DFT results

1. KSbO2 (C2/c): the Bethe-Salpeter equation (on r2SCAN's bands) BSE binding energy of the lowest singlet exciton 0.479 eV, energy of the first non-dark singlet exciton relative to the lowest singlet 334 meV, ΔEST 272.0 meV
2. CaN2 (I4/mmm): PBEsol formation energy -0.64 eV atom⁻¹
3. cubic perovskite lithium strontium hydride: r²SCAN formation energy -0.61 eV atom⁻¹
4. LiMg2In (Fm-3m), wavelength: 250, thickness: 10: PBE, from the optical spectrum ħω_p (Drude) 4.92 eV
5. Li2Pt2H3 (Cmmm): r²SCAN electrical resistivity due to phonon scattering at 300 K along the least resistive direction 2.46 μΩ cm, electrical resistivity anisotropy ratio (max/min) 3.04, Ziman resistivity ρe-ph at T = 77 K (r²SCAN) 0.47 μΩ cm, temperature coefficient of the phonon-limited resistivity at 300 K in r2SCAN 0.491 % per K, electron transport lifetime τtr at 300 K (Drude model, r2SCAN) 19.4 fs, plasma energy ħω_p (r2SCAN) 7.75 eV
6. LiSi2N3 (Cmc2_1): r2SCAN+rVV10 volume per atom 9.6 Å^3/atom
7. CaPdBr6 (R-3): r²SCAN main component Vzz of the bromine EFG tensor 55.25 10²¹ V/m², asymmetry parameter of the electric field gradient at the bromine site 0.26, nuclear quadrupole resonance frequency of ⁷⁹Br 208.5 MHz, CQ(⁷⁹Br) 412.4 MHz
8. GaTeCl (Pnnm): r²SCAN high-frequency dielectric constant ε∞ (r2SCAN) 5.59
9. tungsten dibromide dioxide (Cc): HSE06+D3 calculated direct band gap 2.32 eV, density 5.72 g/cm^3, ΔE vs. competing phases -33 meV/atom
10. ordered Ba0.5Ca0.5I2 (P2/c): the Bethe-Salpeter equation (on r2SCAN's bands) total oscillator strength of the first bright excitonic transition 0.19 per nm³, ΔEST 58.3 meV, BSE binding energy of the lowest singlet exciton 0.746 eV, splitting between the lowest singlet and the lowest bright exciton 0.000 meV
11. BaAg2TiS4 (I-42m): r2SCAN, static, by perturbation theory static powder d_eff 86.24 pm/V, maximum static SHG coefficient for parallel polarizations 117.83 pm/V
12. Rb2Sr2W3O12 (C2): r²SCAN ε∞ 2.37, frequency of the lowest-lying optic mode at the zone centre -42 1/cm, maximum phonon frequency ω_max at Γ (with NAC) 966 1/cm
13. calcium disilicide (Cmmm): r²SCAN density 2.57 g/cm^3, ΔE vs. competing phases 85 meV/atom, cohesive energy (E_coh) 4.15 eV atom⁻¹, N(EF) 0.36 per eV per atom [measured: CaSi2 (R-3m): density = 2.41 g/cm³ (X-ray)]
14. spinel copper cobalt sulfide: linear response in r2SCAN electron-phonon coupling constant 0.53
15. ZrCoSn (P-62m): r2SCAN+rVV10 transport spin polarisation Pt (negative for minority spin) 0.0 %, root-mean-square band velocity at EF 3.17 10⁵ m/s, smallest principal plasma frequency 0.87 eV, ρ × λ 50.9 10⁻¹⁶ Ω m², best-axis ρλ product 20.4 10⁻¹⁶ Ω m², ρλ along the worst axis 202.7 10⁻¹⁶ Ω m²
16. lithium carbodiimide (P6_3/mmc): r²SCAN ε∞ 2.80, frequency of the lowest-lying optic mode at the zone centre 42 1/cm, maximum phonon frequency ω_max at Γ (with NAC) 2226 1/cm